Computed values

When ZrTi2Se6 (R-3) (+1.5% biaxial strain in the (0001) plane) is calculated with HSE06+D3(BJ) (remark: doubtful: the gap is so narrow that the bands may be crossed or inverted), the calculated band gap is 0.11 eV.

We ran BEEF-vdW on MgZr2Ta intermetallic (Cmmm, #65) and found that its calculated band gap is 0.00 eV.

We ran HSE on As2 Na1 O7 Y1 (C2, #5) and found that its calculated band gap is 5.79 eV.

When yttrium titanium silicide (YTiSi) (P4/nmm, #129) is calculated with BEEF-vdW, the calculated band gap is 0.00 eV.

We ran r²SCAN on Sn2Ge3C (P3m1) (-1.2% biaxial strain in the (10-10) plane) and found that its calculated band gap is 0.00 eV.

When As1 N6 P1 Zn4 (Cm, #8) (+2% (010) biaxial strain, out-of-plane dimension fixed) is calculated with PBEsol+D3(BJ), the calculated band gap is 1.88 eV.

We ran TASK on Ag1 Ba1 Br6 Ca1 Na1 (R3, #146) and found that its calculated band gap is 5.16 eV.

When Ge1 S1 Sc2 Te3 (R3m, #160) (+0.5% biaxial strain parallel to (0001)) is calculated with HSE, the calculated band gap is 0.00 eV.